* substitutional W on Cu sites at the θ-CuAl2 (101)[010] symmetric tilt boundary, 1.08 at/nm² of solute: DFT-PBEsol (remark: not checked against measurements; a lower structure of the clean boundary exists) ΔE_seg, most stable site, referenced to the like site in bulk CuAl2 (negative for binding) -0.10 eV